crystal & symmetry & theory & remark & energy of mixing from CsNa5As2 and KNa5As2 in the Immm structure [meV/atom] \\
\hline
monoclinic As4 Cs1 K1 Na10 & C2/m & r2SCAN0 & doubtful: it includes the strain energy of another functional's geometry & 2.863 \\